Simulation summary

Calculations on the conversion of surface-bound H<sub>2</sub> to 2 H adatoms on the Ir(111) facet with an EtCp surface density of 1.2 per nm² (1.61 nm² cell) with RPBE//rev-vdW-DF2 (remark: the saddle is mainly another motion than the bond's breaking) yield an E<sub>a</sub> from the adsorbed reactant of 0.27 eV, a reverse barrier height, E<sub>b</sub>,rev, from products at infinite separation on the surface of 0.71 eV and a saddle-point energy with respect to the gaseous reactant of 0.29 eV.
Calculations on the reaction Ru(dmbd)(CO)3* → Ru(CO)3* + dmbd* on Ru(0001) precovered with 5.0 O per nm² (1.59 nm² cell, dmbd: 2,3-dimethylbutadiene) with optB88-vdW//rev-vdW-DF2 (remark: the same calculation in rev-vdW-DF2 missed its lab check on clean surfaces' barriers; the layer rearranges into a higher form than its reference, and a lower one may exist; a lower path may have been missed; only an estimate, as no saddle converged; further bonds break past the saddle) yield an E<sub>a</sub> from the adsorbed reactant of 2.11 eV and a saddle-point energy with respect to the gaseous reactant of -0.65 eV.